Calculated properties

adsorbate-free amorphous HfO<sub>2</sub>, etch step *Hf + *OH + HCl(g) → *Hf-Cl + H2O(g) (HCl turning OH into H2O; once the site has reacted with 1 HCl), 1.19 nm² cell; r2SCAN+rVV10 (remark: one patch of a glass that a learned potential made); r(Hf-Cl) at the TS, bond formed: 2.75 Å; r(O-H) at the TS, bond formed: 1.27 Å; Cl-H separation at the saddle point (bond broken in the reaction): 1.49 Å; r‡(O-Hf), shorter of two cleaved bonds: 2.14 Å; O-Hf interatomic distance at the saddle point, longer of two bonds the reaction breaks: 2.38 Å; lower bound for the TS imaginary mode (magnitude): 298 1/cm
O_i at an asymmetric Σ27 GB in bcc Mo ((1 -4 1)/(-11 -4 5), 35.4°), site ranked 1 of 87 from the most stable by a learned potential, 0.79 solute atoms per nm²; PBEsol + Landauer transport (remark: the same calculation in r2SCAN missed its lab check on pure metals' clean boundaries; the solute changed the boundary's structure); ΔRA relative to the clean boundary: 0.027 fΩ m²; specific resistance (resistance × area): 0.935 fΩ m²; R̄ (incident from (1 -4 1) grain): 54.4 %; R̄ (incident from (-11 -4 5) grain): 53.8 %; area-normalized Landauer conductance: 0.5783 ×10¹⁵ S/m²
single Ni atom on free-standing monolayer 1H-MoTe<sub>2</sub> with a single Mo vacancy; RPBE on r2SCAN+rVV10 geometries (remark: not checked against measurements; assumes that the spin changes freely); through-sheet diffusion barrier from the deepest site: 0.14 eV
gas-phase reaction between Si(OCH<sub>3</sub>)<sub>4</sub> and atomic H yielding Si(OCH<sub>2</sub>)(OCH<sub>3</sub>)<sub>3</sub> and H<sub>2</sub> by abstraction; PBE0-D3(BJ)//ωB97X-D3(BJ) (remark: the same calculation in ωB97M-V missed its lab check on activation energies); ΔH‡ (298 K, doublet path, vs. separated reactants): 13.3 kJ mol⁻¹
bare Ru(0001) versus amorphous SiO2 with 4.1 OH per nm², initial uptake of tris(dimethylamino)silane after the inhibitor aniline (100 Pa; a full layer wherever it stays), precursor at 10 Pa; transition-state theory on rev-vdW-DF2//r2SCAN+rVV10 (no better than guessing on published processes) (remark: this method missed its lab check on sticking probabilities; first steps on ideal surfaces, not a film's selectivity; one patch of a glass that a learned potential made; the slab has a lower form; this approach missed its lab check on selectivity; uptake on Ru(0001) is rough); base-10 logarithm of the uptake rate on Ru(0001) relative to SiO<sub>2</sub> at 150 °C: -0.4; base-10 logarithm of the uptake rate on Ru(0001) relative to SiO<sub>2</sub> at 250 °C: -0.5; base-10 logarithm of the uptake rate on Ru(0001) relative to SiO<sub>2</sub> at 350 °C: -0.5
gaseous Y(vinyl)Cl2, name: dichloro(vinyl)yttrium; binary-encounter-Bethe (BEB) theory on Hartree-Fock orbitals with an ωB97M-V threshold (remark: not checked against measurements; Hartree-Fock's electronic state may differ from DFT's); total electron impact ionisation cross-section at 10 eV: 0.00142 Å²; total electron impact ionisation cross-section at 12 eV: 0.370 Å²; total electron impact ionisation cross-section at 15 eV: 2.56 Å²; total electron impact ionisation cross-section at 20 eV: 6.18 Å²; total electron impact ionisation cross-section at 30 eV: 10.8 Å²; total electron impact ionisation cross-section at 50 eV: 14.4 Å²
single F-for-O substitution in an amorphous oxide with cation composition In:Ga:Zn = 1:3:2, at an O site originally bonded to Ga at 1.82 Å, Ga at 1.88 Å, Zn at 1.94 Å, Fermi level at the conduction band minimum, against ½F2 and ½O2; r2SCAN (remark: a learned potential made the glass; not checked against measurements; one site in one model; in a larger cell the conduction band may take its electrons; the ion has left its site, so it's more like an interstitial near a neutral vacancy); energy required to form the defect in charge state -1: 0.31 eV
titanium(IV) carbide [No. 225], Mn solute, rich limits set by the pure elements or spontaneous vacancies, ignoring other compounds; PBEsol on r2SCAN geometries (remark: not checked against measurements); activation energy for interstitial diffusion at equilibrium under Ti-rich conditions, referenced to the most stable site: 5.22 eV; activation energy for interstitial diffusion at equilibrium under C-rich conditions, referenced to the most stable site: 5.89 eV